Calculated properties

* RbScGeBr3Cl3 (P1): r²SCAN highest zone-centre vibration of the computed cell 299.9 cm⁻¹, energy of mixing from RbScGeCl6 and RbScGeBr6 in the P312 structure -1.952 meV/atom